Formula  Symmetry  System  Functional  Remark  Result
indium gallium oxide (amorphous, 3 In per 1 Ga)  -  In atom (bonded to 5 O; 3.77 Å from the defect) at an O vacancy with one H 3.2 Å away (charge -1; as H on metal; the missing O was bonded to 4 In; the metals nearest to the vacant site are In at 1.8 Å, In at 1.8 Å, In at 2.4 Å, In at 3.8 Å and In at 3.8 Å)  r2SCAN meta-GGA  not checked against measurements; a learned potential made the glass; metals trap two of the electrons, and in HSE06 such forms are almost never as stable as charge +1; without the cell's charged background, about 0.2 eV higher per unit of positive charge; with the core hole its sign may differ  initial-state In 1s binding energy relative to the average for indium in the defect-free film 0.31 eV; initial-state ΔBE(In 1s) vs. the same atom without the defect -0.08 eV
indium gallium oxide (amorphous, 1 In per 5 Ga)  -  O atom (bonded to 3 Ga; 3.46 Å from the defect) at an O vacancy (charge +2; the missing O was bonded to 3 Ga; nearest metals Ga at 1.9 Å, Ga at 2.2 Å, Ga at 2.8 Å, Ga at 3.0 Å and Ga at 3.3 Å)  r2SCAN meta-GGA  not checked against measurements; a learned potential made the glass; includes a lasting rearrangement of the glass; without the cell's charged background, about 0.2 eV higher per unit of positive charge; with the core hole its sign may differ  initial-state O 1s binding energy relative to the average for oxygen in the defect-free film 0.03 eV; initial-state ΔBE(O 1s) vs. the same atom without the defect 0.18 eV
borosilicate glass with a 4:15 molar ratio of boron to silicon (model composition Si₃₀B₈O₇₂)  -  reaction B-O + HCl → B-Cl + H-O of one molecule with one B-O bond, at the saddle point for cleavage of one representative 1.36 Å bond between the attacked B, bound to 3 O, and the leaving O, bridging 1 B and 1 Si at 143°  r²SCAN+rVV10  the glass is a bond-switching model; the highest of 2 saddles  imaginary frequency ωi of the unstable mode in an otherwise rigid glass 468 cm^-1; distance between the attacked B and the leaving O 1.52 Å; B(attacked)–Cl(molecule) distance 2.30 Å; interatomic distance between the reacting molecule's Cl and the migrating H 1.69 Å; leaving O–transferred H separation 1.10 Å
Ta(N(CH3)2)2 adsorbed on Al-terminated Al3Ta(110) precovered with 17.2 Al per nm²  -  slab area 1.4 × 10⁻¹⁴ cm² per cell  rev-vdW-DF2  -  q_ads (Bader) -0.62 e; adsorption-induced work function change -0.79 eV; maximum harmonic vibrational wavenumber of the adsorbate 3009 cm^-1
reaction Hf(CH3)2Cp2* → Hf(CH3)2(Cp)* + (Cp)* on Hf/N-terminated HfN(100)  -  -  rev-vdW-DF2  this method puts whole depositions too far uphill; an adsorbed state has a lower form, perhaps behind a barrier  ΔrE for separately adsorbed species -1.74 eV
zinc-blende GaAs  F-43m  As on Ga's site next to interstitial H, net spin 0 μB at charge +1 and 1 μB at charge 0, in a metastable form at charge +1  r2SCAN meta-GGA  one charge is never the lowest (negative U)  configuration-coordinate difference ΔQ between the q = +1 and q = 0 equilibrium geometries 1.41 amu^½ Å; max. atomic displacement, +1/0 0.06 Å
bare monoclinic HfO2(-111)  -  reaction BCl3 → BCl2* + Cl* (dissociative adsorption), 1.31 nm² cell  RPBE//r²SCAN+rVV10  not checked against measurements  ΔE_ads of the pre-reaction complex (negative when bound) -1.36 eV; energy of reaction from isolated reactants to product -1.45 eV; reaction energy from the separated reactants to the product, at the best site found -1.30 eV
gaseous Ni(Me-amd)2⁻  -  anion of: bis(N,N'-dimethylacetamidinato)nickel  ωB97M-V//ωB97X-D3(BJ)  -  GS spin multiplicity 2
MgO  Fm-3m  B on Mg's site next to Li on Mg's site, charge 0  r2SCAN meta-GGA  -  Bader partial charge q on one magnesium atom lying 4.5 Å from the defect center 1.67 e
hexagonal GaN  -  Be incorporated on the Ga sublattice (Be_{Ga}), charge 0, spin 1/2, about C3v symmetry, nucleus: N with 1 Be at 1.71 Å and 3 Ga at 1.95 to 1.97 Å, 3.31 Å from the atom with the most spin, mean of 3 alike  PBEsol on HSE06 geometries  -  ¹⁴N Fermi contact hyperfine constant 0.87 MHz; ¹⁴N dipolar HFCC A_dip (A∥ = A_iso + 2A_dip) 1.39 MHz; ¹⁴N quadrupole coupling constant e²qQ/h -0.96 MHz; spin density integrated over the atom's Voronoi cell 0.025 electrons
cubic Ta  Im3̄m  randomly distributed substitutional Pd on Ta sites, N_defects/N_sites = 3.0/100  DFT (PBEsol)  -  closest Pd···Pd contact 2.89 Å; minimum interatomic distance r_min for Pd-Ta pairs 2.77 Å; closest Ta···Ta contact 2.77 Å
amorphous 2:1:3 indium-gallium-zinc oxide  -  In atom (bonded to 6 O; 2.91 Å from the defect) at interstitial H (charge +1; as a hydroxyl; nearest metals Ga at 2.2 Å, Zn at 2.4 Å, Zn at 2.6 Å, Ga at 2.9 Å and In at 2.9 Å)  HSE06 on r²SCAN geometries  such values missed their lab check, which had only other elements; a learned potential made the glass  ¹¹⁵In NQCC (C_Q) 164 MHz
Ga grain-boundary diffusion in fcc Rh along the Σ5 (310)[001] symmetric tilt boundary  -  -  r2SCAN meta-GGA  this method missed its lab check  excess energy of Ga on a substitutional site over the most favorable Ga configuration there 0.00 eV; energy of the Ga–vacancy pair on the Rh lattice sites above the Ga ground-state configuration there 1.25 eV; energy penalty for Ga as an interstitial or interstitialcy relative to its most stable state there 0.57 eV
otherwise clean Ge(001)-(2×1) surface  -  reaction H* + H* → H2(g) (recombinative desorption) at facing atoms of two dimer rows (Ge-H and Sn-H), slab model with a 2.56 nm² lateral cell  rev-vdW-DF2//r²SCAN+rVV10  r2SCAN+rVV10 missed its lab check on barriers  E_act 1.20 eV; reverse barrier from the adsorbed products 1.03 eV
Hf₂Si₂O₅N₂ in the amorphous state  -  reaction Si-O + H2 → Si-H + H-O of one molecule with one Si-O bond, one 1.61 Å bond selected for a low-lying TS, attacked Si [3 O, 1 N], leaving O [1 Si, 1 Hf], angle 97° to the bond  r²SCAN+rVV10  this method missed its lab check on reaction energies; a learned potential made the glass; other bonds change too; the search is unsure in glasses with a metal; the attacked bond doesn't fully break  reaction energy ΔE referenced to the isolated molecule and the bare glass, negative if favorable 0.98 eV
process that consumes Ni(PF₃)₄(g) and 2 SiH₂I₂(g) to deposit NiSi(s) and evolve SiI₄(g), 4 PF₃(g) and 2 H₂(g)  -  -  CCSD(T) with measured sublimation enthalpies and rev-vdW-DF2's formation energy of the solid  -  enthalpy change of the reaction at 298 K 0.60 eV
diffusion of the pair of substitutional Mg and a vacancy on Ni sites along the Σ5 (310)[001] symmetric tilt grain boundary in CsCl-type NiAl  -  -  DFT (PBEsol)  not checked against measurements; a lower path may exist  activation energy for migration along [001] 2.16 eV
F-doped α-Ga₂O₃ (space group R-3c), 1.04% F on the O sublattice, 6.5×10²⁰ cm⁻³  -  neutral dopants on a regular lattice, r2SCAN cell of the dopant-free crystal  r2SCAN meta-GGA  not checked against measurements  direction-averaged linear strain of the lattice at zero stress 0.180 %; strain along the c axis if the cell were allowed to relax 0.167 %; lattice strain ε⊥c for an unconstrained cell 0.186 %; solute lattice expansion coefficient (linear strain per solute number density) 2.77 Å^3; calculated lattice-strain contribution to the doping-induced band gap change -0.061 eV
N₂O adsorbed on a (0001) ruthenium surface already carrying 2.5 acetylacetonate groups per square nanometer  -  1.59 nm² cell, acac: acetylacetonate  rev-vdW-DF2  -  q_ads (Bader) -1.33 e; adsorption-induced work function change -0.12 eV; maximum harmonic vibrational wavenumber of the adsorbate 935 cm^-1
Si₂H₆* dissociation to 2 SiH₃* on the Si termination of TaSi₂(101̄2), precovered with 11.8 Si per nm²  -  slab area 1.53 × 10⁻¹⁴ cm² per cell  harmonic transition-state theory on rev-vdW-DF2  this method missed its lab check on clean surfaces' barriers  log10(kf/s⁻¹) at 200 °C 1.8; log10(kf/s⁻¹) at 300 °C 3.5; log10(kf/s⁻¹) at 400 °C 4.8; log10 of the backward rate constant in site⁻¹ s⁻¹ at 300 °C and unit coverages -7.9; log₁₀ of the surface reaction probability per collision from the gas phase at 300 °C -7.9
reactant complex of the gas-phase ligand exchange TaI5 + Al(N(CH3)2)3 → Ta(N(CH3)2)I4 + Al(N(CH3)2)2I  -  S = 0  ωB97X-D3(BJ)  -  Al–I distance (bond formed in the reaction) 3.22 Å; Al-I MBO (bond formed on reaction) 0.16
Mo at the Co site of the Σ5 (310) symmetric tilt grain boundary about [001] in fluorite CoSi₂  -  with 1.12 solute atoms per square nanometre  DFT (PBEsol)  not checked against measurements; a lower structure may exist; a lower, rearranged form isn't counted  minimum E_seg with respect to an equivalent bulk CoSi₂ site (negative if bound) -2.06 eV
the aqueous conversion of [Sn(C2H3O2)(OH)(H2O)2] (seesaw, singlet, ligand bound by 1 carboxyl O) to [Sn(C2H3O2)(OH)(H2O)] (seesaw, singlet, ligand bound by 2 carboxyl O)  -  balanced by liquid water; ligand, in any protonation state: acetate  ωB97M-V/SMD//B3LYP-D4 with 12 explicit outer waters and a learned potential's vibrations  not checked against measurements; unsure by about 10 kJ/mol  standard free energy change ΔG° at 25 °C 11.0 kJ/mol
hexagonal ZrB₂  P6/mmm  vacancy-mediated vanadium diffusion, substitutional on the Zr site, paired with a Zr vacancy, chemical potentials limited by the elemental phases or spontaneous vacancy formation, competing compounds neglected  optB86b-vdW on r²SCAN geometries  the same calculation in r2SCAN missed its lab check; may not be converged with the cell's size; diffusion in real samples may be far faster  diffusion activation energy at the equilibrium vacancy concentration under Zr-rich conditions 10.59 eV; diffusion activation energy at the equilibrium vacancy concentration under B-rich conditions 7.43 eV
HF* on Si-terminated PtSi(011) (b < a < c) at a preadsorbed F coverage of 5.7 nm⁻²  -  slab area 1.58 × 10⁻¹⁴ cm² per cell  rev-vdW-DF2  the surface itself rearranges; the layer rearranges into a lower form than its reference  adsorbate F–H bond length 0.94 Å
trigonal W₂C  P3̄1m  F interstitial (Fᵢ), energetically preferred site, F with 8 C and 6 W neighbors, referenced to F₂ gas  PBEsol on rescaled r²SCAN geometries  not checked against measurements  solution energy E_sol excluding zero-point energy 0.42 eV; solution energy with zero-point vibrational energy (ZPVE) evaluated at the r2SCAN level 0.42 eV
ligand redistribution HfCl₄(g) + BBr₃(g) → HfBrCl₃(g) + BBr₂Cl(g)  -  -  ωB97M-V//ωB97X-D3(BJ)  not checked against measurements  H(TS) − ΣH(isolated starting reactants) at 298 K for step 1 of 2 on the singlet path 7.1 kJ/mol
unpassivated, adsorbate-free Ge(001) surface, 2×1  -  reaction PH3(g) → PH2* + H* (dissociative adsorption; PH2 goes to the B atom and H to the Ge atom) at the two atoms of one dimer (bare Ge and bare B), slab model with a 2.56 nm² lateral cell  RPBE//r²SCAN+rVV10  r2SCAN+rVV10 missed its lab check on barriers  barrier height referenced to the adsorbed state 0.85 eV; ETS relative to separated reactants 0.07 eV; reverse reaction barrier 0.94 eV
gas-phase reaction Rh(iPr-amd)(CO)2 → Rh(iPr-amd)(CO) + CO  -  iPr-amd: N,N'-diisopropylacetamidinato  a collision-limit estimate on ωB97M(2)//PBE0-D3(BJ)  not checked against measurements  log10(k∞,max/s⁻¹) at 300 °C -2.0; log10(k∞,max/s⁻¹) at 400 °C 1.1
reaction SiHCl₃* → SiHCl₂* + Cl* on Ni-terminated δ-Ni₂Si(100) (axes b < a < c) precovered with 2.9 CH₂CHCH₂ per nm²  -  slab area 1.05 × 10⁻¹⁴ cm² per cell  RPBE//rev-vdW-DF2  not checked against measurements; the layer rearranges into a higher form than its reference, and a lower one may exist; a pose with a barely broken bond is lower; an adsorbed state may be short-lived  ΔrE for separately adsorbed species -0.43 eV
hexagonal TaB₂  P6/mmm  Ni incorporated on the Ta sublattice (Ni_{Ta})  r2SCAN meta-GGA  not checked against measurements; the ideal crystal is unstable in this method  dissolution energy of Ni with elemental bulk Ni and Ta as reference states 1.11 eV
amorphous 1:1:4 indium-gallium-zinc oxide  -  O atom (neighbours Ga at 1.81 Å (which has 4 O), Zn at 1.86 Å (4 O), Zn at 1.93 Å (4 O)), no defects, quench #6, broadening = 1 eV, energy calibrated to expt. ZnO peak  LAK with a full core hole on r²SCAN geometries  such values missed their lab check; a learned potential made the glass  E_onset (O K-edge, σ = 0.25 Mb) 532.35 eV; E_centroid (O K-edge XAS, 528–548 eV) 538.73 eV; O K-edge XANES peak energy (peak 1 of 4) 534.1 eV; energy of the 2nd of 4 maxima in the oxygen K-edge X-ray absorption spectrum 536.7 eV; energy of the 3rd of 4 peaks in the O K-edge XAS spectrum 541.0 eV; energy of the 4th of 4 peaks in the oxygen K-edge X-ray absorption spectrum 542.7 eV